Computed values

crystal  case  theory  work function φ [eV]
awaruite (FeNi₃)  (111) facet, 6.0 Å thick layer  DFT (r2SCAN)  5.1